Task: estimate the hybrid DFT (HSE06) result for YIn2Sc2N5 (R3m, No. 160).
Answer: calculated density 6.410 g/cm3, average nearest-neighbor distance 2.293 Å, unit cell dimension a 3.294 Å, c 39.58 Å and average of the 6 shortest interatomic distances from the Y site 2.368 Å

Q: What does DFT (r2SCAN) give for InSH (P-6m2, No. 187)?
A: The calculated density is 5.642 g/cm3, the average nearest-neighbor distance is 2.342 Å, the unit cell dimension a is 3.632 Å, the c is 3.810 Å and the average of the 3 shortest interatomic distances from the In site is 2.097 Å.